formula & space group & case & functional & result \\
\hline
AlAg$_3$Cu$_2$ & P-62m & (0001) surface, slab: large & r²SCAN & adsorption energy of H by r2SCAN -0.22 eV; adsorption energy of S by r2SCAN -1.77 eV; adsorption energy of H less that of S by r2SCAN 1.56 eV \\
Co2Al3 & I4/mmm & (001) surface & r²SCAN & adsorption energy of H by r2SCAN -0.55 eV; adsorption energy of Cl by r2SCAN -2.18 eV; adsorption energy of H less that of Cl by r2SCAN 1.63 eV \\
Ru$_5$MnTi$_6$ & Immm & (001) surface & r²SCAN & adsorption energy of H by r2SCAN -1.044 eV \\
Mo$_5$Ta$_7$ & Cmmm & - & r²SCAN & adsorption energy of H by r2SCAN -1.126 eV \\
NbAs (niobium arsenide) & I4$_1$md & - & r²SCAN & adsorption energy of H by r2SCAN -1.083 eV \\
CeHf2N4 & Cmcm & (130) surface & r²SCAN & adsorption energy of H by r2SCAN -1.20 eV \\
Rb2K3CuAs2 & P63/mmc & (10-10) surface & r²SCAN & adsorption energy of H by r2SCAN 0.10 eV; adsorption energy of O by r2SCAN -0.06 eV; adsorption energy of H less that of O by r2SCAN 0.16 eV \\
Al$_6$Cu$_3$Co & P3m1 & (11-20) surface & r²SCAN & adsorption energy of H by r2SCAN -0.674 eV \\